Calculated properties

monoclinic HfO2 in P21/c, La on Hf's site next to interstitial Cu, charge +1, spin 1/2, about C1 symmetry, nucleus: Cu with 4 O at 1.91 to 1.92 Å and 2 Hf at 2.56 Å, part of the defect and with the most spin
functional: hybrid DFT (HSE06)
remark: transition-metal guests' couplings missed their lab check; much of the isotropic part may be the PAW potential's error; the orbital term is left out, and may be large
principal value of A(⁶³Cu) closest to zero: -121 MHz
middle-magnitude principal ⁶³Cu HFCC: -123 MHz
principal value of A(⁶³Cu) with the largest magnitude: -888 MHz
⁶³Cu Fermi contact term due to core polarisation: -190 MHz